First-principles data

bismuth indium telluride Bi$_3$InTe$_6$ (Cm, No. 8), Ge on the Bi site (site 3 of 3), 1 in 9 by HSE06+D3(BJ) -> calculated largest E$_g$ near the Fermi energy 0.362 eV, calculated energy separation between the highest filled and lowest empty states 0.000 eV
BaCa2Mg2Sn2 (R-3m) by HISS -> DOS within ~0.2 eV of E$_F$ 0.178 states/eV per atom
Y-Ru-Zn compound YRuZn$_2$ (I4/mmm, No. 139) by r2SCAN+SOC -> DOS within ~0.4 eV of E$_F$ 0.356 states/eV per atom
Pd-Pt-Au-Ag compound Pd$_2$Pt$_7$AuAg (Cm, No. 8) by EAM (force field) -> transverse elastic wave velocity in the polycrystal 1.757 km/s, θ$_D$ from elastic constants 239.4 K